Formula  Space group  System  Theory  Remark  Result
orthorhombic La$_2$NiN(010) surface  Cmcm, No. 63  -  RPBE  -  RPBE-calculated carbon adsorption energy ΔE_C* 2.42 eV
rhombohedral HfTi$_3$C$_2$S$_3$  R3m, No. 160  -  DFT (r2SCAN)  the magnetic order is undecided  net magnetic moment μ 0.04 μB per atom
monoclinic Ni$_9$Au$_2$O$_{13}$  Cm, No. 8  -  DFT (r2SCAN)  -  net magnetic moment μ 0.00 μB per atom
Ba2Ca13Ti15Tc2O48  P1  -  hybrid DFT (HSE06)  -  computed E$_{gap}$ 2.14 eV
tetragonal SrPbTe$_2$  I4$_1$/amd, No. 141  -  r²SCAN+rVV10  -  shear modulus G 23 GPa; modulus of elasticity 57 GPa
PtW7F48  Pm  -  r²SCAN+rVV10  the magnetic order is undecided  largest local moment 0.69 μB; spontaneous magnetization 0.03 T
Nb5Ni6Sn6  Cm  temperature: 1200  PET-MAD  -  thermal expansion anisotropy (α$_{max}$ − α$_{min}$ along the cell axes) from 300 K to 1200 K in MD with a universal potential 0.4 ×10⁻⁶ K⁻¹
trigonal CoNi$_2$(0001) surface  P$\bar{3}$m1, No. 164  slab: large  DFT (r2SCAN)  -  r²SCAN adsorption energy of H$_2$O -0.42 eV